Simulation summary

H6 Rb2 Zr1 (space group Ama2); r²SCAN; mean Bader charge (Rb): 0.79 e; mean Bader charge (Zr): 2.04 e; mean Bader charge (H): -0.60 e
Eu1 O4 Re1 (space group Cmcm); r²SCAN; mean Bader charge (Eu): 1.93 e; mean Bader charge (Re): 2.75 e; mean Bader charge (O): -1.17 e
S2 Sb2 Te1 (space group C2/m); r2SCAN+rVV10; mean Bader charge (Sb): 1.00 e; mean Bader charge (Te): -0.43 e; mean Bader charge (S): -0.78 e
Np1 Si2 (space group I41/amd); r²SCAN; mean Bader charge (Np): 1.32 e; mean Bader charge (Si): -0.66 e
Rb2UCl4F2 (space group C2/m); r2SCAN+U; mean Bader charge (Rb): 0.89 e; mean Bader charge (U): 2.60 e; mean Bader charge (Cl): -0.74 e; mean Bader charge (F): -0.71 e
Ga2 Nb1 V2 (space group P4/mbm); r²SCAN; mean Bader charge (Nb): 0.48 e; mean Bader charge (V): 0.74 e; mean Bader charge (Ga): -0.98 e
SrLa4Ag5 (space group P4/mmm); r²SCAN; mean Bader charge (Sr): 1.28 e; mean Bader charge (La): 1.33 e; mean Bader charge (Ag): -1.32 e
C22H30N4O2 (space group P-1); r2SCAN+rVV10; mean Bader charge (C): 0.21 e; mean Bader charge (H): 0.07 e; mean Bader charge (O): -1.22 e; mean Bader charge (N): -1.07 e